We ran r²SCAN on a neutral vacant Pd site (Va_Pd) in orthorhombic Rb2PdSSe (Imm2, No. 44) (supercell of 35 atoms) and found that its maximum local spin moment is 0.325 Bohr magnetons.
When Nb substituting for Zr in LaZrSi (P4/nmm) (1 in 8) is calculated with r²SCAN, the unit-cell parameter a is 4.297 angstrom, the c lattice constant is 8.064 angstrom, the average distance from the dopant site to its 8 nearest neighbors is 2.880 angstrom and the volumetric strain based on volume per atom is -1.217 %.
When a neutral Bi-on-Te antisite (6-fold site) in BiTeO4 (Cc) (24-atom cell, from the pure elements) is calculated with PBEsol, the formation energy E_f is 2.33 eV.
We ran OFR2 on cubic chromium tin silicide Cr6SnSi (Pm-3, No. 200) and found that its near-Fermi-level density of states (DOS, window half-width ≈ 0.4 eV) is 0.836 states/eV per atom.
We ran PBEsol on a (110)-oriented surface of tetragonal intermetallic Y3Au2Zn (P4/mmm, No. 123) (7.5 Å thick) and found that its surface energy σ is 1.17 J/m^2.
When a neutral Kr interstitial in Zr2S (P63/mmc) (24-atom cell) is calculated with r²SCAN, the maximum host-atom displacement Δr_max is 0.256 angstrom.
When a (100)-oriented surface of orthorhombic barium nickel silicide BaNi2Si (Pmmn, No. 59) (4.0 Å thick) is calculated with LDA, the work function is 3.08 eV.
We ran PBEsol+DMFT on orthorhombic intermetallic Ta2WMn (Pmma, No. 51) and found that its max. long-lived d moment (PM state) is 0.145 Bohr magnetons, its max. instantaneous d moment is 1.850 Bohr magnetons and its quasiparticle mass renormalisation is 1.128.
We ran PBEsol on a (001)-oriented surface of monoclinic CsAgTeS3 (P21/c, No. 14) (8.2 Å thick) and found that its E_vac − E_VBM is 5.06 eV.
When a neutral vacant Te site (Va_Te) (site 1 of 3) in triclinic Pb2Sn2SeTe3 (P1, No. 1) (supercell of 32 atoms) is calculated with PBEsol, the computed electronic gap between occupied and empty levels is 0.129 eV.
We ran MACE-MPA-0 (machine-learned potential) on Ga4AlAs5 (Imm2) and found that its cell volume per atom is 23.6 Å³ per atom.
We ran PBEsol on a Sb-on-Fe substitution (Sb_Fe) (next to 8 Fe) in cubic iron silicide Fe11Si5 (Pm-3m, No. 221) (1-in-22 replacement) and found that its near-Fermi-level density of states (DOS, window half-width ≈ 0.4 eV) is 0.681 states/eV per atom, its spin polarisation near the Fermi level is 38.32 %, its net μ_spin per cell is 21.07 Bohr magnetons and its maximum local spin moment is 2.660 Bohr magnetons.
When neutral antisite I on the Cl sublattice (I_Cl) (site 2 of 3) in orthorhombic VCl2I (Amm2, No. 38) (supercell of 32 atoms) is calculated with HISS, the net μ_spin per cell is 16 Bohr magnetons and the maximum local spin moment is 1.889 Bohr magnetons.
We ran HSE06 on a Ga-on-Si substitution (Ga_Si) (site 2 of 4) in monoclinic Si7C2Ge5 (C2, No. 5) (Ga doping level: 14.3%) and found that its computed electronic gap between occupied and empty levels is 0.000 eV.
We ran r²SCAN on a N-on-B substitution (N_B) in orthorhombic platinum boride Pt3B (P2221, No. 17) (1-in-8 replacement) and found that its near-Fermi-level density of states (DOS, window half-width ≈ 0.4 eV) is 0.439 states/eV per atom.
When tetragonal intermetallic Ti3Mo2Co (P4/mmm, No. 123) is calculated with optB88-vdW, the near-Fermi-level density of states (DOS, window half-width ≈ 0.4 eV) is 1.126 states/eV per atom, the spin polarisation near the Fermi level is -0.74 % and the maximum local spin moment is 0.365 Bohr magnetons.
We ran HSE12s on an Ag-on-Rh substitution (Ag_Rh) (site 1 of 2) in tetragonal intermetallic La8Rh5Co (I-4, No. 82) (1-in-10 replacement) and found that its near-Fermi-level density of states (DOS, window half-width ≈ 0.4 eV) is 0.497 states/eV per atom.
We ran r2SCAN+rVV10 on cubic magnesium ruthenium cobalt germanide MgRuCoGe (F-43m, No. 216) and found that its cell volume per atom is 12.8 Å³ per atom.
We ran LDA on a N-on-O substitution (N_O) (site 1 of 3) in monoclinic IrS2O8 (C2/m, No. 12) (1-in-24 replacement) (remark: doubtful: the moment doesn't fit the electron count, so bands are partly filled on this k-mesh) and found that its computed maximum gap around the Fermi energy is 1.755 eV and its computed electronic gap between occupied and empty levels is 0.000 eV.
When orthorhombic CoAsS (Pmn21, No. 31) is calculated with HSE06, the near-Fermi-level density of states (DOS, window half-width ≈ 0.4 eV) is 0.008 states/eV per atom.
When a Ga-on-Cd substitution (Ga_Cd) (site 5 of 6) in orthorhombic Cd2SSe (Pmm2, No. 25) (1-in-16 replacement) is calculated with PET-OMat-S (machine-learned potential), the substitution energy E_sub is 0.52 eV.
We ran r²SCAN on a Zn-on-Bi substitution (Zn_Bi) (site 3 of 4) in triclinic bismuth tantalum oxide Bi4Ta2O11 (P-1, No. 2) (1-in-8 replacement) and found that its computed maximum gap around the Fermi energy is 2.558 eV and its computed electronic gap between occupied and empty levels is 0.265 eV.
When a Zr-on-Nb substitution (Zr_Nb) in tetragonal RbNbAsO5Cl (P4/nmm, No. 129) (1-in-4 replacement) is calculated with PBEsol (remark: doubtful), the computed maximum gap around the Fermi energy is 1.870 eV.
We ran HISS on a Cr-on-Ru substitution (Cr_Ru) in pyrite-type RuO2 (1-in-8 replacement) (remark: doubtful: the cell isn't fully relaxed) and found that its near-Fermi-level density of states (DOS, window half-width ≈ 0.4 eV) is 0.053 states/eV per atom, its net μ_spin per cell is 0.000 Bohr magnetons and its maximum local spin moment is 2.613 Bohr magnetons.
We ran rVV10 on a C-on-N substitution (C_N) in triclinic VNCl4 (P-1, No. 2) (1-in-6 replacement) (remark: doubtful: differences from other cells or methods may come from unequal k-meshes, smearings or other settings) and found that its maximum local spin moment is 0.382 Bohr magnetons.
We ran HSE06+D3(BJ) on a Li-on-Zn substitution (Li_Zn) in monoclinic cadmium tin zinc oxide CdSnZnO3 (P21/m, No. 11) (1-in-4 replacement) (remark: doubtful: it includes the strain energy of another functional's geometry) and found that its substitution energy E_sub is -0.10 eV.
When a Cd-on-Ga substitution (Cd_Ga) in tetragonal In2Ga2PAs3 (P-4m2, No. 115) (1-in-8 replacement) is calculated with PBEsol, the substitution energy E_sub is 0.99 eV.
When a neutral vacant C site (Va_C) (next to 5 Hf and 1 Zr) in tetragonal Hf3Zr2C2N3 (I4mm, No. 107) (supercell of 50 atoms) is calculated with r²SCAN, the near-Fermi-level density of states (DOS, window half-width ≈ 0.4 eV) is 0.252 states/eV per atom.
When Cd substituting for Mg in half-Heusler MgNiSb (F-43m) (25% Cd) is calculated with HISS, the near-Fermi-level density of states (DOS, window half-width ≈ 0.4 eV) is 0.347 states/eV per atom.
We ran LDA on orthorhombic strontium chromium molybdenum oxide Sr4CrMoO8 (Cmmm, No. 65) (remark: doubtful: it includes the strain energy of another functional's geometry) and found that its mixing energy relative to Sr2MoO4 and Sr2CrO4 in the I4/mmm structure is -25.97 meV atom⁻¹.
We ran PBEsol on Si5CGe4 (Cm) and found that its cell volume per atom is 18.7 Å³ per atom.
We ran LDA on Cs3RbPd2H4 (Amm2) and found that its direction-averaged hole mass mh (harmonic mean) is 0.838 mₑ and its mixing energy relative to Cs2PdH2 and Rb2PdH2 in the I4/mmm structure is 5.007 meV atom⁻¹.